{"formula": "orthorhombic S2 Se1 Y2", "sg": "No. 71", "xc": "PET-OMat-S+D3(BJ) (machine-learned potential)", "energy of formation [eV/atom]": -2.13}
{"formula": "tetragonal Ga1 Mg1 Pt2", "sg": "No. 123", "xc": "WC", "energy of formation [eV/atom]": -0.73}
{"formula": "trigonal Au9 Nb2 V1", "sg": "No. 164", "xc": "rVV10", "remark": "doubtful: it includes the strain energy of another functional's geometry", "energy of formation [eV/atom]": 0.21}
{"formula": "TiIrAl3", "sg": "P3m1", "xc": "DFT (PBEsol)", "energy of formation [eV/atom]": -0.48}
{"formula": "fluorite-type Al2Cu", "sg": "Fm-3m", "measured": "Al2Cu (I4/mcm): formation enthalpy -9.75 kcal/mol (298 K)", "xc": "TM", "energy of formation [eV/atom]": -0.09}
{"formula": "monoclinic Cl5 In1 K2", "sg": "No. 5", "xc": "AM05", "energy of formation [eV/atom]": -1.53}
{"formula": "hexagonal N1 V3", "sg": "No. 182", "xc": "PET-OMat-S (machine-learned potential)", "energy of formation [eV/atom]": -0.70}
{"formula": "orthorhombic Cu1 Mg1 O4 V1", "sg": "No. 63", "xc": "r2SCAN+D3(BJ)-ATM", "energy of formation [eV/atom]": -2.29}